DFT results

According to r²SCAN, LiScRhAs (F-43m) (in the LiScRhSb lattice) has a mean nearest-neighbour distance of 2.776 Å and a ⟨d⟩ from the As site to its 8 NNs of 2.776 Å.